Simulation summary

Cu2CoO3 in Pmmn | r²SCAN | maximum magnetic moment on an individual atom: 2.49 μ_B | net magnetization: 0.00 T | magnetic energy difference ΔE = E_other − E_FM (lowest-energy other order): -80 meV per magnetic atom